Simulation summary

r2SCAN+rVV10 gives the reaction O-H* + ScCp3 → O-Sc(C5H5)2* + CpH (first ligand exchange) on α-cristobalite SiO2(101) with 4.9 single silanols per nm² (1.63 nm² cell) a post-step minus pre-step surface dipole moment per cell (outward positive, any released gas excluded) of 0.29 e Å.